{"compound": "lone Hf atom on a substrate-free pristine GaS single layer", "method": "rev-vdW-DF2 on r2SCAN+rVV10 geometries", "remark": "the same calculation in r2SCAN+rVV10 missed its lab check; may not be converged; the highest hop lies on one face, not in the crossing", "transition-state energy for penetration relative to the free atom [eV]": -1.12}
{"compound": "β-Si3N4", "space_group": "No. 176", "system": "tantalum at an interstitial site, charge 0, spin 1/2, about S6 symmetry, nucleus: Si with 4 N at 1.72 to 1.74 Å, 4.55 Å from the atom with the most spin, mean of 6 alike", "method": "DD-PBE0 on HSE06 geometries", "site spin magnetisation (Voronoi-cell integration) [electrons]": 0.000}